{"compound": "rutile NbO2", "method": "r²SCAN", "magnetic moment [μ_B/atom]": 0.00}
{"compound": "scandium hafnium nitride Sc2Hf2N3", "space_group": "C2/m", "method": "r²SCAN", "shear elastic modulus [GPa]": 131.3, "elastic modulus (E) [GPa]": 320}
{"compound": "CaCr4C4", "space_group": "I4/m", "system": "wavelength: 555, thickness: 200", "method": "PBEsol", "minimum plasma energy over polarizations [eV]": 2.04, "median-to-maximum ratio of the plasma frequencies along the three principal axes": 0.76, "optical reflectivity at a wavelength of 555 nm [%]": 48, "localized surface plasmon resonance quality factor −ε1/ε2 at 555 nm": 0.00, "L*": 74.4, "a* (+ red, − green)": -6}
{"compound": "cesium samarium cadmium telluride CsSmCdTe3", "space_group": "Cmcm", "method": "HSEsol", "remark": "4f levels left out", "theoretical VBM–CBM gap [eV]": 2.08}
{"compound": "magnesium scandium oxide MgSc2O4", "space_group": "Fd-3m", "method": "r²SCAN", "theoretical density [g cm⁻³]": 3.54, "formation energy with respect to competing phases [meV/atom]": 45, "atomization energy per atom [eV/atom]": 6.58}
{"compound": "Au2ZnAl intermetallic", "space_group": "P4mm", "method": "r2SCAN, intrinsic part, bands filled at 300 K", "r²SCAN intrinsic SHC for a spin current polarized along its flow direction [ħ/e S/cm]": 135, "σSH (r2SCAN) [ħ/e S/cm]": 67}
{"compound": "scandium indium sulfide ScInS3", "space_group": "Fddd", "method": "r2SCAN+rVV10", "magnetic moment [μ_B/atom]": 0.00}
{"compound": "BaZn2B2O6", "space_group": "P212121", "method": "r²SCAN", "theoretical density [g cm⁻³]": 4.61, "formation energy with respect to competing phases [meV/atom]": 5, "atomization energy per atom [eV/atom]": 5.56}